Computed values

1. clean monoclinic HfO₂(-111) surface, C atom (bonded to 3 F and C) of intact adsorbed CF3COOH, coverage 0.76 per nm²: r²SCAN+rVV10 (remark: at best metastable, as a reacted form is lower; a bond of the surface opens) d(C–F) 1.34 Å, C–C bond length 1.54 Å, height above the topmost non-hydrogen atom of the adsorbate-free surface 2.4 Å